Calculated properties

[PET-MAD-S 1.6 (machine-learned potential)] ScPo [P63/mmc], (11-20) surface, 8.0 Å film: surface energy = 0.5 J/m2
[DFT-LDA] Sr2Pd2Ag(100) slab [P4/mbm], 14.8 Å slab: work function = 2.7 eV